First-principles data

* gamma-gallium selenide, two-dimensional structure, 1 layer: DFT-LDA CBM depth below vacuum 3.9 eV; vs measured: GaSe (phase not stated): electron affinity 3.35 eV